Calculated properties

OH-terminated amorphous SiO2 (4.1 OH nm⁻²), bis(ethylcyclopentadienyl)ruthenium adsorbed on a full inhibitor layer of phenol (bound by phenol + OH* → C6H5O* + H2O; 4.1 per nm²), 1.45 nm² supercell, gas pressure 10 Pa by transition-state theory on ωB97M-V//r2SCAN+rVV10 (remark: not checked against measurements; one patch of a glass that a learned potential made; the slab has a lower form; with estimated vibrations) -> log10 of the equilibrium fractional coverage by the intact molecule, ignoring reactions (250 °C) -4.8
clean ruthenium (0001) surface, TaCl5 adsorbed on a full inhibitor layer of butanethiol (bound by BuSH → C4H9S* + ½ H2; 5.7 per nm²), 1.57 nm² supercell, gas pressure 10 Pa by transition-state theory on rev-vdW-DF2//r2SCAN+rVV10 (remark: not checked against measurements; with estimated vibrations) -> log10 of the equilibrium fractional coverage by the intact molecule, ignoring reactions (400 °C) -9.3
Si(100)-(2×1), with one NH2 and one H on each dimer, and every NH2 on the same side of the row, HfCl4 adsorbed on a full inhibitor layer of butanethiol (bound by BuSH + NH2* → C4H9S* + NH3; 3.4 per nm²), 1.18 nm² cell, gas at 10 Pa by transition-state theory on ωB97M-V//r2SCAN+rVV10 (remark: not checked against measurements; with estimated vibrations) -> log10 of the equilibrium fractional coverage by the intact molecule, ignoring reactions (250 °C) -3.9
clean TiN(100) surface, RuO4 adsorbed on a full inhibitor layer of 1-hexyne (bound by BuCCH → C6H9* + ½ H2; 5.6 per nm²), less one molecule per cell,, 1.78 nm² supercell, gas pressure 10 Pa by transition-state theory on rev-vdW-DF2//r2SCAN+rVV10 (remark: not checked against measurements; its electronic state is in doubt; the adsorbed precursor is ionized, so this holds only at about one per cell; with estimated vibrations) -> log10 of the equilibrium fractional coverage by the intact molecule, ignoring reactions (250 °C) -4.2
amorphous Al2O3 with 7.2 OH per nm², H2O adsorbed on a full inhibitor layer of acetylacetone (enol) (bound by Hacac + OH* → C5H7O2* + H2O; 3.6 per nm²), 1.11 nm² cell, gas at 10 Pa by transition-state theory on rev-vdW-DF2//r2SCAN+rVV10 (remark: r2SCAN+rVV10 missed its lab check on layers' densities and losses; one patch of a glass that a learned potential made; the slab has a lower form) -> log10 of the equilibrium fractional coverage by the intact molecule, ignoring reactions (250 °C) -4.7
clean tungsten (110) surface, HfCl4 adsorbed on a full inhibitor layer of benzoic acid (bound by PhCOOH → C7H5O2* + ½ H2; 2.0 per nm²), less one molecule per cell,, 1.48 nm² supercell, gas pressure 10 Pa by transition-state theory on rev-vdW-DF2//r2SCAN+rVV10 (remark: not checked against measurements; with estimated vibrations) -> log10 of the equilibrium fractional coverage by the intact molecule, ignoring reactions (250 °C) 0.0
OH-terminated amorphous HfO2 (6.7 OH nm⁻²), Ge2H6 adsorbed, 1.19 nm² supercell, gas pressure 10 Pa by transition-state theory on ωB97M-V//r2SCAN+rVV10 (remark: not checked against measurements; one patch of a glass that a learned potential made) -> log10 of the equilibrium fractional coverage by the intact molecule, ignoring reactions (250 °C) -5.6
bare Co(0001), tricarbonyl(trimethylenemethane)ruthenium adsorbed on a full inhibitor layer of trimethoxy(propyl)silane (bound by Si(nPr)(OMe)3 → SiC6H15O3* + ½ H2; 1.4 per nm²), 1.47 nm² cell, gas at 10 Pa by transition-state theory on optB88-vdW//r2SCAN+rVV10 (remark: not checked against measurements; it binds more strongly between the inhibitors; with estimated vibrations) -> log10 of the equilibrium fractional coverage by the intact molecule, ignoring reactions (250 °C) -8.0
OH-terminated wz-CoO(0001), 5.7 bridge-bonded OH per nm², a model for cobalt's native oxide, tricarbonyl(trimethylenemethane)ruthenium adsorbed on a full inhibitor layer of ethanol (bound by EtOH + OH* → C2H5O* + H2O; 5.7 per nm²), less one molecule per cell,, 1.40 nm² supercell, gas pressure 10 Pa by transition-state theory on r2SCAN+rVV10 (remark: not checked against measurements; with estimated vibrations) -> log10 of the equilibrium fractional coverage by the intact molecule, ignoring reactions (250 °C) -10.4
Si0.5Ge0.5(100) with Si-OH and Ge-H on every dimer, zigzagging between the two sides of the row, bis(ethylcyclopentadienyl)ruthenium adsorbed on a full inhibitor layer of (dimethylamino)trimethylsilane (bound by SiMe3(NMe2) + H* → SiC3H9* + C2H7N; 3.3 per nm²), 1.22 nm² supercell, gas pressure 10 Pa by transition-state theory on ωB97M-V//r2SCAN+rVV10 (remark: not checked against measurements; one random arrangement of the alloy; with estimated vibrations) -> log10 of the equilibrium fractional coverage by the intact molecule, ignoring reactions (250 °C) -9.0
clean NiAl(110) surface, MoF6 adsorbed, 0.92 nm² supercell, gas pressure 10 Pa by transition-state theory on rev-vdW-DF2//r2SCAN+rVV10 (remark: not checked against measurements; the adsorbed molecule has a nearly broken bond) -> log10 of the equilibrium fractional coverage by the intact molecule, ignoring reactions (250 °C) 0.0
Mo(110) surface covered by half a monolayer of oxygen on triply coordinated sites in a (2×1) pattern, MoO2Cl2 adsorbed on a full inhibitor layer of (dimethylamino)trimethylsilane (bound by SiMe3(NMe2) → SiC3H9* + C2H6N*; 1.1 per nm²), 1.82 nm² supercell, gas pressure 10 Pa by transition-state theory on r2SCAN+rVV10 (remark: not checked against measurements; the inhibitors move aside, over an unknown barrier; with estimated vibrations) -> log10 of the equilibrium fractional coverage by the intact molecule, ignoring reactions (400 °C) 0.0
clean copper (110) surface, MoO2Cl2 adsorbed on a full inhibitor layer of butanethiol (bound by BuSH → C4H9S* + ½ H2; 5.6 per nm²), 1.08 nm² supercell, gas pressure 10 Pa by transition-state theory on optB88-vdW//r2SCAN+rVV10 (remark: not checked against measurements; with estimated vibrations) -> log10 of the equilibrium fractional coverage by the intact molecule, ignoring reactions (400 °C) -9.6
amorphous MoO3 with 4.1 OH per nm² (a model of molybdenum's native oxide), bis(ethylcyclopentadienyl)ruthenium adsorbed on a full inhibitor layer of (dimethylamino)trimethylsilane (bound by SiMe3(NMe2) + H* → SiC3H9* + C2H7N; 2.7 per nm²), 1.46 nm² cell, gas at 10 Pa by transition-state theory on rev-vdW-DF2//r2SCAN+rVV10 (remark: not checked against measurements; one patch of a glass that a learned potential made; with estimated vibrations) -> log10 of the equilibrium fractional coverage by the intact molecule, ignoring reactions (250 °C) -8.5
β-Si3N4(0001) with 6.0 OH and 6.0 NH per nm², carrying the product of O-H* + RuCp2 → O-Ru(C5H5)* + CpH, H2 adsorbed, 1.50 nm² cell, gas at 10 Pa by transition-state theory on rev-vdW-DF2//r2SCAN+rVV10 (remark: not checked against measurements; the slab has a lower form) -> log10 of the equilibrium fractional coverage by the intact molecule, ignoring reactions (250 °C) -6.2
OH-terminated disordered RuO2 layer on Ru(0001) at 3.8 OH/nm², modelling native ruthenium oxide, tricarbonyl(trimethylenemethane)ruthenium adsorbed on a full inhibitor layer of butylphosphonic acid (bound by BuPO3H2 + OH* → PC4H10O3* + H2O; 3.8 per nm²), 1.57 nm² supercell, gas pressure 10 Pa by transition-state theory on r2SCAN+rVV10 (remark: not checked against measurements; one patch of a glass that a learned potential made; with estimated vibrations) -> log10 of the equilibrium fractional coverage by the intact molecule, ignoring reactions (250 °C) -7.5
clean platinum (111) surface, HfCl4 adsorbed on a full inhibitor layer of pyridine (bound by pyridine → C5H4N* + ½ H2; 4.2 per nm²), less one molecule per cell,, 1.67 nm² supercell, gas pressure 10 Pa by transition-state theory on rev-vdW-DF2//r2SCAN+rVV10 (remark: not checked against measurements; it binds more strongly between the inhibitors; rates may be too high at low temperature; with estimated vibrations) -> log10 of the equilibrium fractional coverage by the intact molecule, ignoring reactions (250 °C) -7.0
OH-terminated wurtzite ZnO(0001) with a bridging hydroxyl density of 5.6 nm⁻², tetrakis(dimethylamido)hafnium adsorbed on a full inhibitor layer of aniline (bound by aniline + OH* → C6H6N* + H2O; 4.9 per nm²), 1.44 nm² supercell, gas pressure 10 Pa by transition-state theory on rev-vdW-DF2//r2SCAN+rVV10 (remark: not checked against measurements; the polar slab has an unscreened field; with estimated vibrations) -> log10 of the equilibrium fractional coverage by the intact molecule, ignoring reactions (250 °C) -10.4
bare Rh(111), bis(ethylcyclopentadienyl)ruthenium adsorbed on a full inhibitor layer of butanethiol (bound by BuSH → C4H9S* + ½ H2; 7.0 per nm²), less one molecule per cell,, 0.99 nm² cell, gas at 10 Pa by transition-state theory on r2SCAN+rVV10 (remark: not checked against measurements; r2SCAN+rVV10's magnetism here may be an artefact; the reference layer relaxed to a lower form; with estimated vibrations) -> log10 of the equilibrium fractional coverage by the intact molecule, ignoring reactions (250 °C) -8.3
hydroxylated monoclinic ZrO2(-111), with 4.5 bridging OH per nm², MoO2Cl2 adsorbed on a full inhibitor layer of butanethiol (bound by BuSH + OH* → C4H9S* + H2O; 3.0 per nm²), 1.33 nm² cell, gas at 10 Pa by transition-state theory on rev-vdW-DF2//r2SCAN+rVV10 (remark: not checked against measurements; with estimated vibrations) -> log10 of the equilibrium fractional coverage by the intact molecule, ignoring reactions (400 °C) -1.3
hydroxylated rutile SnO2(110) with terminal and bridging OH at 4.7 and 4.7 per nm² respectively, tricarbonyl(trimethylenemethane)ruthenium adsorbed, 1.29 nm² supercell, gas pressure 10 Pa by transition-state theory on ωB97M-V//r2SCAN+rVV10 (remark: not checked against measurements; sensitive to the slab's thickness) -> log10 of the equilibrium fractional coverage by the intact molecule, ignoring reactions (250 °C) -8.3
bare C54 TiSi2(001) surface, H2O adsorbed on a full inhibitor layer of butanethiol (bound by BuSH → C4H9S* + H*; 5.1 per nm²), 1.57 nm² supercell, gas pressure 10 Pa by transition-state theory on rev-vdW-DF2//r2SCAN+rVV10 (remark: r2SCAN+rVV10 missed its lab check on layers' densities and losses; the slab has a lower form) -> log10 of the equilibrium fractional coverage by the intact molecule, ignoring reactions (250 °C) -9.7
amorphous WO3 with 4.1 × 10¹⁴ OH/cm² (model of W native oxide), MoCl5 adsorbed on a full inhibitor layer of acetic acid (bound by AcOH + OH* → C2H3O2* + H2O; 3.4 per nm²), less one molecule per cell,, 1.46 nm² supercell, gas pressure 10 Pa by transition-state theory on optB88-vdW//r2SCAN+rVV10 (remark: not checked against measurements; one patch of a glass that a learned potential made; with estimated vibrations) -> log10 of the equilibrium fractional coverage by the intact molecule, ignoring reactions (400 °C) -5.3